Calculated properties

Compound, Space group, Case, Method, Result
BiTe, Fm-3m, +0.75% biaxial strain in the (001) plane, r²SCAN+D3(BJ), "density of states within about 0.2 eV of the Fermi energy 0.765 states/eV per atom; mean Fermi speed 12.13 10⁵ m/s; total energy per atom referenced to zero strain 1.729 meV/atom; average in-plane normal stress (+ tensile, − compressive) 0.959 GPa"
rhombohedral tin(IV) selenide (SnSe2), #166, +3% uniaxial strain along [11-20], rev-vdW-DF2, density of states within about 0.2 eV of the Fermi energy 0.216 states/eV per atom; mean Fermi speed 2.605 10⁵ m/s; total energy per atom referenced to zero strain 5.636 meV/atom; uniaxial stress (tension positive) 2.141 GPa